Calculations on hexagonal La<sub>6</sub>AlSb<sub>2</sub>(10-10) surface (space group #189) (22.0 Å thick film) with r²SCAN yield a density of states within about 0.2 eV of the Fermi energy of 1.312 states/eV per atom.